GaMg3La4 (space group #166), +1.5% uniaxial strain along [1-100] by HSEsol -> V/N 29.4 Å³ per atom
Co2CdP2 (space group #139), +0.75% biaxial strain in the (100) plane by r2SCAN+SOC -> V/N 13.3 Å³ per atom
PdSnTe (space group F-43m) by SevenNet-l3i5 (machine-learned potential) (remark: without LO-TO splitting) -> maximum zone-center phonon frequency (no LO-TO splitting) 94 cm-1
zincblende BeO, -1% biaxial strain in the (110) plane by PBEsol on HSE06 bands + spin-orbit coupling -> direction-averaged μe at 300 K 894.6 cm2/V·s, electron mobility at 300 K averaged over directions in the strained plane 819.2 cm2/V·s, μn (300 K, normal to strain plane) 1045 cm2/V·s
KLiMgS2 (space group I-4m2) by r²SCAN -> hole eff. mass (directional harmonic avg.) 1.183 mₑ
HfW2C2 (space group Immm) by HSE06 (remark: without LO-TO splitting) -> maximum zone-center phonon frequency (no LO-TO splitting) 712 cm-1
TlYSSe (space group #187), -3.6% uniaxial strain along [0001], other dimensions held by PBEsol -> calculated minimum direct energy gap 1.929 eV
Pb4GaZnCo6 (space group #191) by LDA (remark: doubtful) -> net spin moment 0.29 μB/atom